{"compound": "Cu₂Mg(PO₄)₂", "space_group": "#1", "method": "r2SCAN+U", "AFM ordering temperature (T_N) [K]": 11, "MFA critical temperature T_c [K]": 21, "θ_CW [K]": -13, "magnon bandwidth [meV]": 14, "maximum magnon propagation speed [km/s]": 4.0, "velocity of the slowest spin waves [km/s]": 0.93}